Calculated properties

CdZnSSe in P3m1, (11-20) surface, 4.1 Å film by PET-OMat-S (machine-learned potential) => surface energy 0.24 J m⁻²
Al₂CuTi (100) surface in #31, 8.2 Å thick film by PET-OMAD-S (machine-learned potential) => surface energy 1.74 J m⁻²